Calculations on ordered Ba0.5Sr1.5MgP2 (Cm, No. 8) with r2SCAN meta-GGA yield a mean Ba–neighbor distance (7 nearest neighbors) of 3.259 Å and a mean Sr–neighbor distance (7 nearest neighbors) of 3.253 Å.
With HSE06 hybrid DFT, we obtain for AuBaP3Si2 (P2_1/m, No. 11) a mean Ba–neighbor distance (7 nearest neighbors) of 3.352 Å.